Calculated properties

rock salt CaO [Fm-3m, No. 225] was studied in DFT-PBE, where its VRH shear modulus G equals 74.18 GPa, its E_VRH equals 180.3 GPa, its elastic stiffness c11 equals 203.0 GPa, its elastic stiffness c12 equals 56.98 GPa and its elastic stiffness c44 equals 74.97 GPa. As measured, it has a shear modulus of 81.2 GPa (lime, 298 K), a Young's modulus of 200 GPa (ceramic), a C11 of 224 GPa (lime, single crystal, 298 K), a C12 of 60 GPa (lime, single crystal, 298 K) and a C44 of 80.03 GPa (single crystal, 300 K, resonant ultrasound spectroscopy).
Within PET-MAD-S 1.6 (machine-learned potential), trigonal Cd6S2Se3Te [P3m1, No. 156] is found to have a VRH shear modulus G of 15.49 GPa, an E_VRH of 42.07 GPa, an elastic stiffness c11 of 71.55 GPa, an elastic stiffness c12 of 40.00 GPa, an elastic stiffness c13 of 35.67 GPa and an elastic stiffness c33 of 78.25 GPa.
orthorhombic Ni5PdFeMn [Immm, No. 71] was studied in MACE-MPA-0 (machine-learned potential), where its VRH shear modulus G equals 93.42 GPa, its E_VRH equals 241.4 GPa, its ν_VRH equals 0.292, its isotropic aggregate VP equals 5.990 km s⁻¹, its vt (polycrystal) equals 3.247 km s⁻¹ and its Debye temperature from elastic constants equals 471.6 K.
A-La2O3 was studied in DFT-r2SCAN, where its VRH shear modulus G equals 42.74 GPa, its E_VRH equals 114.8 GPa, its elastic stiffness c11 equals 212.4 GPa, its elastic stiffness c12 equals 127.0 GPa and its elastic stiffness c13 equals 85.19 GPa.
Within PET-OMAD-S (machine-learned potential), trigonal Hg3CdS3Te [P3m1, No. 156] is found to have a VRH shear modulus G of 12.89 GPa, an E_VRH of 35.72 GPa, an elastic stiffness c11 of 68.34 GPa, an elastic stiffness c12 of 45.52 GPa, an elastic stiffness c13 of 38.35 GPa and an elastic stiffness c33 of 87.69 GPa.
monoclinic PbSi7 [Pm, No. 6] was studied in PET-OMAD-S (machine-learned potential), where its VRH shear modulus G equals 41.57 GPa, its E_VRH equals 105.0 GPa, its ν_VRH equals 0.263, its isotropic aggregate VP equals 5.819 km s⁻¹, its vt (polycrystal) equals 3.301 km s⁻¹ and its Debye temperature from elastic constants equals 390.2 K.
Within DFT-PBE, Cu2ScGaO4 [P-3m1] is found to have a VRH shear modulus G of 49.83 GPa, an E_VRH of 133.6 GPa, an elastic stiffness c11 of 200.4 GPa, an elastic stiffness c12 of 74.16 GPa and an elastic stiffness c13 of 94.55 GPa.
orthorhombic InGaAsBi [Pmm2, No. 25] (lattice parameters set to InGaAsSb values) was studied in PET-OMAD-S (machine-learned potential), where its VRH shear modulus G equals 18.25 GPa and its E_VRH equals 49.48 GPa.
Within DFT-PBEsol, cubic InF3 [Pm-3m, No. 221] is found to have a VRH shear modulus G of 35.14 GPa, an E_VRH of 93.41 GPa, an elastic stiffness c11 of 228.9 GPa, an elastic stiffness c12 of 22.31 GPa and an elastic stiffness c44 of 13.58 GPa.
CoNiCu [Imm2] was studied in EAM (force field), where its VRH shear modulus G equals 71.30 GPa, its E_VRH equals 186.5 GPa, its ν_VRH equals 0.308, its isotropic aggregate VP equals 5.373 km s⁻¹, its vt (polycrystal) equals 2.829 km s⁻¹ and its Debye temperature from elastic constants equals 420.2 K.
orthorhombic Sn2SiGeO8 [Cmmm, No. 65] was studied in rigid-ion Morse (force field), where its VRH shear modulus G equals 130.4 GPa and its E_VRH equals 333.9 GPa.
cubic AgBr [Fm-3m, No. 225] (lattice parameters set to AgCl values) was studied in PET-OMAD-S (machine-learned potential), where its VRH shear modulus G equals 10.71 GPa, its E_VRH equals 30.93 GPa, its elastic stiffness c11 equals 153.1 GPa, its elastic stiffness c12 equals 61.26 GPa, its elastic stiffness c44 equals 1.37 GPa and its ν_VRH equals 0.444. Experimentally, unstrained AgBr (rock salt, Fm-3m) has a Poisson's ratio of 0.399 (single crystal, 300 K, Hill average of measured single-crystal constants, ultrasonic pulse). Experimentally, unstrained AgBr (rocksalt, Fm-3m) has a shear modulus of 9 GPa.
Within PET-OMAD-S (machine-learned potential), tetragonal Bi2O2Te [I4/mmm, No. 139] is found to have a VRH shear modulus G of 35.84 GPa, an E_VRH of 93.28 GPa, an elastic stiffness c11 of 151.3 GPa, an elastic stiffness c12 of 73.20 GPa, an elastic stiffness c13 of 43.81 GPa and an elastic stiffness c33 of 103.7 GPa.
Within MACE-MPA-0 (machine-learned potential), hexagonal AlInTi4C2 [P-6m2, No. 187] is found to have a VRH shear modulus G of 82.84 GPa, an E_VRH of 207.6 GPa, an elastic stiffness c11 of 260.4 GPa, an elastic stiffness c12 of 97.80 GPa, an elastic stiffness c13 of 73.06 GPa and an elastic stiffness c33 of 252.9 GPa.
tetragonal Ba8Sb4OH2 [I4/mmm, No. 139] was studied in MACE-MPA-0 (machine-learned potential), where its VRH shear modulus G equals 17.13 GPa, its E_VRH equals 42.81 GPa, its elastic stiffness c11 equals 58.89 GPa, its elastic stiffness c12 equals 17.77 GPa, its elastic stiffness c13 equals 11.93 GPa and its elastic stiffness c33 equals 55.98 GPa.
Within PW91, cubic Si3Ge5 [P-43m, No. 215] is found to have a VRH shear modulus G of 53.48 GPa, an E_VRH of 128.7 GPa, an elastic stiffness c11 of 126.4 GPa, an elastic stiffness c12 of 45.10 GPa and an elastic stiffness c44 of 64.26 GPa.